First-principles data

r2SCAN+D3(BJ) gives V2HfWS8 (Pmm2) (remark: without LO-TO splitting) a top optical phonon of 406 cm-1.
AM05 predicts that KIrTe2 (P-3m1) has a calculated smallest direct gap of 1.036 eV.
MACE-MPA-0 (machine-learned potential) predicts that tetragonal W2IrRu (I4/mmm, No. 139) has a volume of 15.1 Å³/atom.
vdW-DF3-opt1 gives L12 Pd3Sn (Pm-3m) (remark: without LO-TO splitting) a top optical phonon of 212 cm-1.
r²SCAN predicts that orthorhombic ordered Al0.5In0.5Pt (Pmm2, No. 25) has a volume of 18.4 Å³/atom.
BEEF-vdW gives rhombohedral CaAu2Si (R-3m, No. 166) (on the lattice of CaCu2Si) a calculated band gap of 0.00 eV.
r²SCAN gives trigonal NbTi3Sb2P2 (P3m1, No. 156) (+3% uniaxial strain along [0001], other dimensions held) a lowest optical phonon at the zone centre (negative if imaginary) of 90.83 cm⁻¹.
HSE predicts that tetragonal CuAgSb (P4/nmm, No. 129) has a calculated band gap of 0.00 eV.